First-principles data

r²SCAN gives polar o-ZrO2 co-doped on the cation sublattice with Ge (3.12%) and Ce (3.12%) (σ = 0, Zr30GeCeO64 SQS (one configuration), monodomain, direction 1 = longest axis, direction 3 = +P defined from the fluorite structure) (remark: not checked against measurements) a piezoelectric strain constant d33 of -2.0 pm/V, a piezoelectric strain constant d31 of -4.9 pm/V, a piezoelectric strain constant d32 of -2.9 pm/V, a piezoelectric strain constant d15 of -4.5 pm/V, a piezoelectric strain constant d24 of 10.8 pm/V and a piezoelectric strain coefficient d33,f of a laterally clamped film, along c of -4.23 pm/V.

r²SCAN predicts that polar o-ZrO2 co-doped on the cation sublattice with Sr (6.25%) and Nb (12.5%) (σ = 0, Zr26Nb4Sr2O64 SQS (one configuration), monodomain, direction 1 = longest axis, direction 3 = +P defined from the fluorite structure) (remark: not checked against measurements) has a piezoelectric strain constant d33 of -0.5 pm/V, a piezoelectric strain constant d31 of -9.2 pm/V, a piezoelectric strain constant d32 of -4.8 pm/V, a piezoelectric strain constant d15 of -4.3 pm/V, a piezoelectric strain constant d24 of 14.9 pm/V and a piezoelectric strain coefficient d33,f of a laterally clamped film, along c of -4.04 pm/V.